With evGW0@r2SCAN, we obtain for BeCd3TeS3 in R3m a calculated smallest valence-to-conduction band gap at the same k-point of 2.279 eV.
Calculations on Cd3Mg3Se5Te in P3m1 with HSE06 yield a calculated smallest valence-to-conduction band gap at the same k-point of 1.803 eV.
With r2SCAN, we obtain for ilmenite-type ZnGeO3 (biaxially strained by -1.2% in the (0001) plane) a calculated smallest valence-to-conduction band gap at the same k-point of 3.508 eV.
Calculations on Sr2YAuO6 in Fm-3m with LDA yield a calculated smallest valence-to-conduction band gap at the same k-point of 2.041 eV.
Calculations on Ag5BrI4 in I4/mmm ((110)-plane biaxial strain: +2%, cell clamped out of plane) with DSH+SOC yield a calculated smallest valence-to-conduction band gap at the same k-point of 3.433 eV.
With GLLB-SC, we obtain for pyrophyllite dehydroxylate (Al2Si4O11) a calculated smallest valence-to-conduction band gap at the same k-point of 8.449 eV.
Calculations on KSrHgP in F-43m with HSE06 yield a calculated smallest valence-to-conduction band gap at the same k-point of 1.447 eV.
With HSE06+D3(BJ), we obtain for O1-NiO2 in P-3m1 (-0.75% uniaxial strain along [1-100]) a calculated smallest valence-to-conduction band gap at the same k-point of 2.606 eV.
With B3LYP, we obtain for NaYRuH6 in F-43m (biaxially strained by -2.4% in the (111) plane) a calculated smallest valence-to-conduction band gap at the same k-point of 4.442 eV.
Calculations on NaBiTe2 in R-3m with r2SCAN yield a calculated smallest valence-to-conduction band gap at the same k-point of 1.669 eV.
Calculations on LiSb3O4I2 in Amm2 with HSE06 yield a calculated smallest valence-to-conduction band gap at the same k-point of 2.703 eV.
Calculations on Cu3PS4 in Pmn21 (-1% biaxial strain in the (010) plane) with HSE06 yield a calculated smallest valence-to-conduction band gap at the same k-point of 2.442 eV.